Calculated properties

RPBE predicts that Ta lattice diffusion in face-centred cubic Cu (remark: the same calculation in r2SCAN missed its lab check) has an E(substitutional Ta) − E(most stable Ta state there) of 0.00 eV and an excess energy of the Ta_Cu–V_Cu defect complex over the most favorable Ta state there of 0.97 eV.